First-principles data

harmonic transition-state theory on RPBE//rev-vdW-DF2 gives the reaction Rh(Me-amd)(CO)* → Rh(Me-amd)* + CO* on Si-terminated MnP-type RhSi(011) (axes b < a < c) precovered with 15.2 Si per nm² (1.58 nm² cell, Me-amd: N,N'-dimethylacetamidinate) (remark: the surface itself rearranges; the barrier may be far too high, as the path may not begin at the reactant's lowest pose) a common logarithm of the rate constant of the back reaction in s⁻¹ per site, at 300 °C and unit coverages of 12.4.
harmonic transition-state theory on rev-vdW-DF2 predicts that the reaction Si2H6* → 2 SiH3* on Ru/Si-terminated CsCl-type RuSi(110) precovered with 6.2 CO per nm² (slab area 0.97 × 10⁻¹⁴ cm² per cell) (remark: this method missed its lab check on clean surfaces' barriers) has a common logarithm of the rate constant of the back reaction in s⁻¹ per site, at 300 °C and unit coverages of -6.8 and a log₁₀ of the reaction probability per gas-surface collision at 300 °C, without blocking by the layer of -5.4.
harmonic transition-state theory on optB88-vdW//rev-vdW-DF2 gives the reaction SiHCl3* → SiHCl2* + Cl* on Ni-terminated δ-Ni2Si(100) (axes b < a < c) precovered with 5.7 Cl per nm² (slab area 1.05 × 10⁻¹⁴ cm² per cell) (remark: the same calculation in rev-vdW-DF2 missed its lab check on clean surfaces' barriers; the layer rearranges into a higher form than its reference, and a lower one may exist; the barrier may be too high, as the path starts above the reactants' lowest state) a common logarithm of the rate constant of the back reaction in s⁻¹ per site, at 300 °C and unit coverages of 1.9.
harmonic transition-state theory on rev-vdW-DF2 predicts that the splitting of adsorbed MoF₄ into adsorbed MoF₃ and one fluorine adatom on Si-terminated Mo₃Si(110) with silicon predeposited at an areal density of 17.7 atoms/nm² (slab area 1.35 × 10⁻¹⁴ cm² per cell) (remark: this method missed its lab check on clean surfaces' barriers; an adsorbed state may be short-lived; the surface itself rearranges; the search may have missed a lower arrangement of the layer; no saddle, as the path falls straight to the products) has a common logarithm of the rate constant of the back reaction in s⁻¹ per site, at 300 °C and unit coverages of 0.5.
harmonic transition-state theory on RPBE//rev-vdW-DF2 predicts that the surface step HfF* + H* → Hf* + HF* on Si-terminated HfSi(210) (axes b < c < a) has a common logarithm of the rate constant of the back reaction in s⁻¹ per site, at 300 °C and unit coverages of 10.8.
harmonic transition-state theory on rev-vdW-DF2 predicts that CH₃C(C)CH(a) → CH₃CCH(a) + C(a), CoAl(110), Al/Co termination (remark: this method missed its lab check on barriers) has a common logarithm of the rate constant of the back reaction in s⁻¹ per site, at 300 °C and unit coverages of 1.1.
harmonic transition-state theory on rev-vdW-DF2 predicts that the elementary step SiH₂Cl₂* → SiHCl₂* + H* on the Co/Si-terminated CoSi(100) surface precovered by 3.2 Me-amd nm⁻² (1.56 nm² cell, Me-amd: N,N'-dimethylacetamidinate) (remark: this method missed its lab check on clean surfaces' barriers; the layer rearranges into a lower form than its reference; the layer has a lower arrangement that the search missed; only an estimate, as no saddle converged) has a common logarithm of the rate constant of the back reaction in s⁻¹ per site, at 300 °C and unit coverages of 8.2.
harmonic transition-state theory on r²SCAN+rVV10//rev-vdW-DF2 predicts that the reaction Si3H8* → SiH3SiH2SiH2* + H* on Si-terminated PtSi(011) (axes b < a < c) precovered with 15.8 Si per nm² (1.58 nm² cell) (remark: the same calculation in rev-vdW-DF2 missed its lab check on clean surfaces' barriers; the surface itself rearranges; the layer rearranges into a lower form than its reference; an adsorbed state may be short-lived; the search may have missed a lower arrangement of the layer) has a common logarithm of the rate constant of the back reaction in s⁻¹ per site, at 300 °C and unit coverages of -5.3.
harmonic transition-state theory on r²SCAN+rVV10//rev-vdW-DF2 predicts that the reaction SiH₂I₂* → SiHI₂* + H* on Si-terminated NbSi₂(101̄2) precovered with 7.8 CH₃O per nm² (slab area 1.53 × 10⁻¹⁴ cm² per cell) (remark: the same calculation in rev-vdW-DF2 missed its lab check on clean surfaces' barriers; the surface itself rearranges; includes a transfer of charge that depends on the cell, and is probably overstated; the barrier may be too high, as the path starts above the reactants' lowest state; the layer rearranges into a higher form than its reference, and a lower one may exist; the barrier may be too low, as DFT didn't follow the whole path) has a common logarithm of the rate constant of the back reaction in s⁻¹ per site, at 300 °C and unit coverages of 3.6.
harmonic transition-state theory on rev-vdW-DF2 gives the reaction HCOOH* → HCO* + OH* on Mo(321) precovered with 9.0 CO per nm² (1.11 nm² cell) (remark: this method missed its lab check on clean surfaces' barriers; the layer rearranges into a higher form than its reference, and a lower one may exist; the layer has a lower arrangement that the search missed; the barrier may be too high, as the path starts above the reactants' lowest state; the search may have missed a lower arrangement of the layer) a common logarithm of the rate constant of the back reaction in s⁻¹ per site, at 300 °C and unit coverages of -1.6.
harmonic transition-state theory on RPBE//rev-vdW-DF2 gives the reaction Si₂H₆* + Cl* → SiH₃SiH₂* + HCl* on Si-terminated CoSi₂(111) precovered with 9.0 Cl per nm² (slab area 1.12 × 10⁻¹⁴ cm² per cell) (remark: the surface itself rearranges; the layer rearranges into a higher form than its reference, and a lower one may exist; an adsorbed state may be short-lived; the barrier may be too high, as the path starts above the reactants' lowest state; may include a further rebuilding of the surface) a common logarithm of the rate constant of the back reaction in s⁻¹ per site, at 300 °C and unit coverages of -4.3.
harmonic transition-state theory on RPBE//rev-vdW-DF2 gives the reaction Rh(Me-amd)(CO)2* → Rh(CH3NC(CH3)NCH2)(CO)2* + H* on Rh(111) precovered with 23.5 B per nm² (1.57 nm² cell, Me-amd: N,N'-dimethylacetamidinate) (remark: the surface itself rearranges; the layer rearranges into a lower form than its reference; an adsorbed state may be short-lived; the layer has a lower arrangement that the search missed; the search may have missed a lower arrangement of the layer) a common logarithm of the rate constant of the back reaction in s⁻¹ per site, at 300 °C and unit coverages of -12.1.
harmonic transition-state theory on optB88-vdW//rev-vdW-DF2 gives the reaction NiCp(NO)* + H* → Ni(NO)* + CpH* on Al-terminated Ni2Al3(10-11) (remark: the same calculation in rev-vdW-DF2 missed its lab check on barriers; a ligand is bound by another atom than usual; probably too high; only an estimate, as no saddle converged) a common logarithm of the rate constant of the back reaction in s⁻¹ per site, at 300 °C and unit coverages of -6.8.
harmonic transition-state theory on optB88-vdW//rev-vdW-DF2 predicts that the reaction Ru(cymene)(chd)* + O* → Ru(cyclo[CH2CHCHCHCHCH])(cymene)* + OH* on Ru(0001) (chd: 1,3-cyclohexadiene, cymene: p-cymene) (remark: the same calculation in rev-vdW-DF2 missed its lab check on barriers; an adsorbate's ring lies on the surface, and has nearly left its metal) has a common logarithm of the rate constant of the back reaction in s⁻¹ per site, at 300 °C and unit coverages of -16.5.
harmonic transition-state theory on r²SCAN+rVV10//rev-vdW-DF2 predicts that the elementary step Co(CO)₃(NO)* + O* → Co(CO)₂(NO)* + CO₂* on Co(0001) (remark: the same calculation in rev-vdW-DF2 missed its lab check on barriers; a ligand is bound by another atom than usual; its magnetic state may differ from rev-vdW-DF2's; the path's real top is probably higher; only an estimate, as no saddle converged) has a common logarithm of the rate constant of the back reaction in s⁻¹ per site, at 300 °C and unit coverages of 5.0.
harmonic transition-state theory on RPBE//rev-vdW-DF2 predicts that the reaction Al(EtCp)I* → AlI* + (EtCp)* on Al-terminated NiAl(100) (remark: the barrier may be far too high, as the path may not begin at the reactant's lowest pose) has a common logarithm of the rate constant of the back reaction in s⁻¹ per site, at 300 °C and unit coverages of -1.1.
harmonic transition-state theory on RPBE//rev-vdW-DF2 gives the reaction Ni(Cp)* → Ni(cyclo[CCHCHCHCH])* + H* on Ni(111) (remark: an adsorbate's ring lies on the surface, and has nearly left its metal; the barrier may be too low, as DFT didn't follow the whole path) a common logarithm of the rate constant of the back reaction in s⁻¹ per site, at 300 °C and unit coverages of 8.4.
harmonic transition-state theory on rev-vdW-DF2 predicts that the reaction H2O* + O* → 2 OH* on Ir(100) (remark: this method missed its lab check on barriers; a lower minimum than the products' lies just after the saddle) has a common logarithm of the rate constant of the back reaction in s⁻¹ per site, at 300 °C and unit coverages of 10.8.
harmonic transition-state theory on r²SCAN+rVV10//rev-vdW-DF2 predicts that the reaction SiF* → F* + Si* on Si-terminated tetragonal WSi2(112) precovered with 4.8 Cl per nm² (slab area 1.24 × 10⁻¹⁴ cm² per cell) (remark: the same calculation in rev-vdW-DF2 missed its lab check on clean surfaces' barriers; the surface itself rearranges; the layer rearranges into a higher form than its reference, and a lower one may exist) has a common logarithm of the rate constant of the back reaction in s⁻¹ per site, at 300 °C and unit coverages of -0.7.
harmonic transition-state theory on rev-vdW-DF2 gives HCl* → Cl* + H* on IrAl(110) (Al/Ir-terminated) with 7.8 Cl/nm² preadsorbed (slab area 1.02 × 10⁻¹⁴ cm² per cell) (remark: this method missed its lab check on clean surfaces' barriers; the layer rearranges into a higher form than its reference, and a lower one may exist; the barrier may be too high, as the path starts above the reactants' lowest state) a common logarithm of the rate constant of the back reaction in s⁻¹ per site, at 300 °C and unit coverages of 6.8.
harmonic transition-state theory on rev-vdW-DF2 predicts that the reaction Ta((CH3)3CN)(N(CH3)2)3(NH3)* → Ta((CH3)3CN)(N(CH3)2)2(NH3)* + N(CH3)2* on N-terminated ε-TaN(10-11) (remark: this method missed its lab check on barriers) has a common logarithm of the rate constant of the back reaction in s⁻¹ per site, at 300 °C and unit coverages of -7.7.
harmonic transition-state theory on RPBE//rev-vdW-DF2 predicts that the reaction CuCl* → Cu* + Cl* on Al-terminated θ-CuAl2(001) precovered with 19.2 H per nm² (slab area 1.46 × 10⁻¹⁴ cm² per cell) (remark: the surface itself rearranges; the barrier may be too high, as the path starts above the reactants' lowest state; the saddle has no imaginary mode on a rigid slab; the layer rearranges into a higher form than its reference, and a lower one may exist; the saddle is mainly another motion than the bond's breaking) has a common logarithm of the rate constant of the back reaction in s⁻¹ per site, at 300 °C and unit coverages of 5.0.
harmonic transition-state theory on RPBE//rev-vdW-DF2 predicts that the reaction hfac* + H2O2* → Hhfac* + OOH* on Cu(111) (Hhfac: hexafluoroacetylacetone (enol), hfac: hexafluoroacetylacetonate) has a common logarithm of the rate constant of the back reaction in s⁻¹ per site, at 300 °C and unit coverages of 11.1.
harmonic transition-state theory on r²SCAN+rVV10//rev-vdW-DF2 predicts that the reaction Si2H6* → 2 SiH3* on Si-terminated tetragonal MoSi2(112) precovered with 1.8 C6H6 per nm² (slab area 1.65 × 10⁻¹⁴ cm² per cell) (remark: the same calculation in rev-vdW-DF2 missed its lab check on clean surfaces' barriers; an adsorbed state may be short-lived) has a common logarithm of the rate constant of the back reaction in s⁻¹ per site, at 300 °C and unit coverages of -4.1.
harmonic transition-state theory on rev-vdW-DF2 predicts that Al(CH₃CH(CH₂)CH₃)3Cl* + RuCl(CO)₃* → Al(CH₃CH(CH₂)CH₃)2Cl* + Ru(CH₃CH(CH₂)CH₃)Cl(CO)₃* on the Al/Ru-terminated RuAl(110) surface (remark: this method missed its lab check on barriers; a ligand is bound by another atom than usual; a much lower path may exist) has a common logarithm of the rate constant of the back reaction in s⁻¹ per site, at 300 °C and unit coverages of -12.5.
harmonic transition-state theory on optB88-vdW//rev-vdW-DF2 predicts that the reaction TiCpCl3* + SiI3* → TiCpCl2* + SiClI3* on Si-terminated C49-TiSi2(021) (axes a < c < b) (remark: the same calculation in rev-vdW-DF2 missed its lab check on barriers; the surface itself rearranges; only an estimate, as no saddle converged; further bonds break past the saddle) has a common logarithm of the rate constant of the back reaction in s⁻¹ per site, at 300 °C and unit coverages of 5.0.
harmonic transition-state theory on RPBE//rev-vdW-DF2 gives the reaction CH3CHCH2* → CH2CHCH2* + H* on Si-terminated IrSi(011) (axes b < a < c) precovered with 15.3 Si per nm² (1.57 nm² cell) (remark: the surface itself rearranges; an adsorbed state may be short-lived; the barrier may be too high, as the path starts above the reactants' lowest state; the layer is metastable) a common logarithm of the rate constant of the back reaction in s⁻¹ per site, at 300 °C and unit coverages of 2.4.
harmonic transition-state theory on r²SCAN+rVV10//rev-vdW-DF2 predicts that the elementary step SiH₃SiHSiH₃(ad) → SiH₃SiH(ad) + SiH₃(ad) on TiSi(210) terminated by Si atoms (axis order b < c < a) (remark: the same calculation in rev-vdW-DF2 missed its lab check on barriers) has a common logarithm of the rate constant of the back reaction in s⁻¹ per site, at 300 °C and unit coverages of 10.1.
harmonic transition-state theory on optB88-vdW//rev-vdW-DF2 predicts that the reaction Al(C2H5)2* + ZrCl4* → Al(C2H5)2Cl* + ZrCl3* on Al-terminated D023-ZrAl3(110) (remark: the same calculation in rev-vdW-DF2 missed its lab check on barriers; a reactant or product has no intact minimum) has a common logarithm of the rate constant of the back reaction in s⁻¹ per site, at 300 °C and unit coverages of 11.1.
harmonic transition-state theory on optB88-vdW//rev-vdW-DF2 predicts that the decomposition of Si₂H₆* to SiH₃SiH₂* + H* over Ni/Si-terminated NiSi(111) in the presence of coadsorbed CH₂CHCH₂ (1.7 nm⁻²) (slab area 1.16 × 10⁻¹⁴ cm² per cell) (remark: the same calculation in rev-vdW-DF2 missed its lab check on clean surfaces' barriers) has a common logarithm of the rate constant of the back reaction in s⁻¹ per site, at 300 °C and unit coverages of 1.4 and a log₁₀ of the reaction probability per gas-surface collision at 300 °C, without blocking by the layer of -0.8.
harmonic transition-state theory on RPBE//rev-vdW-DF2 gives Pt(c-CH₂CH₂CHCHCH₂CHCHCH)(CH₃)₂* → Pt(CH₃)₂* + c-CH₂CH₂CHCHCH₂CHCHCH* on Pt(111) a common logarithm of the rate constant of the back reaction in s⁻¹ per site, at 300 °C and unit coverages of 3.5.
harmonic transition-state theory on optB88-vdW//rev-vdW-DF2 gives H loss from Si₃H₈* to give SiH₃SiHSiH₃* and H* on the Si-terminated (101̄2) facet of TaSi₂ already carrying 7.9 Br adatoms per nm² (slab area 1.53 × 10⁻¹⁴ cm² per cell) (remark: the same calculation in rev-vdW-DF2 missed its lab check on clean surfaces' barriers; the surface itself rearranges; an adsorbed state may be short-lived; the layer has a lower arrangement that the search missed; the layer rearranges into a higher form than its reference, and a lower one may exist; may include a further rebuilding of the surface; only an estimate, as no saddle converged) a common logarithm of the rate constant of the back reaction in s⁻¹ per site, at 300 °C and unit coverages of 3.0.